* cleavage of the CHClBr–I bond in gas-phase CHClBrI: B2GP-PLYP-D3(BJ)//ωB97X-D3(BJ) (remark: not checked against measurements) bond dissociation energy at 0 K 1.88 eV